{"compound": "CN(ads) → C(ads) + N(ads) on Pt(111)", "method": "harmonic transition-state theory on optB88-vdW//rev-vdW-DF2", "remark": "the same calculation in rev-vdW-DF2 missed its lab check on barriers; the saddle has no imaginary mode on a rigid slab; a much lower path may exist", "log10 k_fwd (s⁻¹) at 200 °C": -5.7, "log10 k_fwd (s⁻¹) at 300 °C": -2.6, "log10 k_fwd (s⁻¹) at 400 °C": -0.4, "log10 kb (s⁻¹ per site, unit coverages) at 300 °C": -1.9}
{"compound": "hafnon (hafnium silicate)", "system": "Ni-on-Hf substitution", "method": "HSE06", "remark": "this method missed its lab check on levels", "zero-phonon line (ZPL) for electron capture at q = -1 [eV]": 5.62, "lattice relaxation energy for electron capture by the -1 charge state [eV]": 1.09, "avg. phonon energy (e⁻ capture at q = -1) [meV]": 74, "lower-bound estimate of the Huang–Rhys parameter S for electron trapping in charge state -1": 14.7, "configuration-coordinate crossing-point barrier for electron capture by the -1 charge state [eV]": 4.71, "luminescence band maximum for radiative capture of an electron by the defect with charge -1 [eV]": 4.53}
{"compound": "H at the bcc W Σ9 (221)[1-10] symmetric tilt GB", "system": "areal solute density 1/0.90 nm⁻²", "method": "r²SCAN", "remark": "this method missed its lab check", "min E_seg vs. interstitial solute in bulk W (E_seg < 0: segregation favored) [eV]": -0.96}
{"compound": "AlH(CH3) adsorbed on Al/Ni-terminated NiAl(110) precovered with 2.4 dmap per nm²", "system": "1.64 nm² cell, dmap: 1-dimethylamino-2-propoxide", "method": "r²SCAN+rVV10//rev-vdW-DF2", "remark": "the same calculation in rev-vdW-DF2 missed its lab check on clean surfaces; the layer has a lower arrangement that the search missed; the clean surface's cell may differ in width", "E_ads − E_ads(clean surface), positive if weaker [eV]": -0.55}
{"compound": "(0001) face of β-Si3N4 (6.0 NH2 + 6.0 NH per nm²) after adsorption of 0.7 HF per nm²", "system": "reaction HF(g) → HF(surface, split or whole), 1.50 nm² slab cell", "method": "RPBE//r²SCAN+rVV10", "remark": "not checked against measurements", "integral reaction energy at this coverage, averaged from zero coverage [eV]": -1.12}
{"compound": "bare Ru(0001)", "system": "surface Ru atom (bonded to 9 Ru, and to O of the adsorbate; 0.1 Å above the adsorbate-free surface's top heavy atom; one of 3 alike) beside intact adsorbed Ti(OiPr)4, coverage 0.63 per nm²", "method": "r²SCAN+rVV10", "shortest Ru–Ru bond [Å]": 2.61, "largest bonded Ru–Ru distance [Å]": 2.82, "length of the Ru-O bond to the adsorbed species [Å]": 2.14}
{"compound": "SiC (silicon carbide)", "space_group": "F-43m, no. 216", "system": "V substituting for Si at the Si-core Lomer edge dislocation, Burgers vector 1/2⟨110⟩, line along ⟨110⟩, glide plane (001), core structure: 5/7 ring, one defect per 12.3 Å of line", "method": "r²SCAN", "remark": "the crystal between the cell's cores is strongly sheared", "d_min(V–X) in bulk, X = any neighboring atom, charge state +1 [Å]": 1.92, "Löwdin charge of V in the bulk, charge state +1 [e]": 1.18}
{"compound": "bilayer of GaSe-type Ga2SSe (Se-Ga-Ga-S from the bottom) on GaS in AbbA CaaC stacking", "system": "sites labeled bottom to top, uppercase for anions and lowercase for cations, strained to the same lattice parameter", "method": "LDA", "remark": "not checked against measurements", "Ev vs. top-surface vacuum level [eV]": -6.079, "E_CBM w.r.t. the vacuum above the top surface [eV]": -4.291}
{"compound": "amorphous porous organosilicate (SiCOH) with a 2:3 molar ratio of methyl groups to silicon (Si27C18O45H54 structural model)", "system": "reaction Si-O + CH3OH → Si-OCH3 + H-O of one molecule with one Si-O bond, selected typical bond: 1.62 Å, target Si coordination: 3 O and 1 C, leaving O coordination: 2 Si, bond angle at that O: 139°, reported for the transition state", "method": "r²SCAN+rVV10", "remark": "the glass is a bond-switching model", "imaginary vibrational frequency with the remaining glass atoms frozen [cm^-1]": 102, "Si(attacked)–O(leaving) distance [Å]": 1.93, "r(Si_attacked–O_molecule) [Å]": 1.82, "distance between the attacking molecule's oxygen and the transferring hydrogen [Å]": 1.42, "r(leaving O···transferred H) [Å]": 1.05}
{"compound": "Si–Ge bond cleavage in SiH(GeH3)(OH)-GeH3 (SiGe cluster model) by OH⁻ and N(CH3)4⁺ in aqueous solution", "system": "3 additional explicit water molecules, 1 M preassociated etchant, associative pathway", "method": "LC-ωPBE-D3(BJ)/SMD//B3LYP-D4", "remark": "this method missed its lab check; in ωB97M-V/SMD it lies below a neighboring minimum, so is no barrier from that side", "free energy of the second transition state (Si–Ge bond breaking) relative to the isolated reactants at 25 °C [kJ mol⁻¹]": 15.0}
{"compound": "bixbyite yttrium oxide", "system": "Si-on-Y substitution, charge +2, spin 1/2, on the Y site with 6 O at a mean 2.28 Å, about C1 symmetry, nucleus: O with 1 Si at 1.68 Å and 3 Y at 2.53 to 2.79 Å, 2.92 Å from the atom with the most spin", "method": "HSE06", "Fermi contact hyperfine coupling a_iso of ¹⁷O [MHz]": -2.74, "electron–nuclear dipolar coupling constant T for ¹⁷O (A∥ = A_iso + 2T) [MHz]": -5.02, "e²qQ/h for ¹⁷O [MHz]": -4.03, "asymmetry parameter η": 0.51, "net spin within the atom's Voronoi cell [electrons]": 0.026, "s-orbital spin population in the atom's PAW sphere [electrons]": 0.001}
{"compound": "heavily oxygen-doped AlN (P63mc, 6.25% of the nitrogen replaced, 3.0×10²¹ dopant atoms/cm³)", "system": "periodic dopants in charge state q = 0, undoped lattice parameters from r2SCAN, w/o SOC", "method": "LAK on r²SCAN geometries", "remark": "the same calculation in HSE06 missed its lab check", "calculated energy gap change due to doping, between the band edges of host character [eV]": -0.634}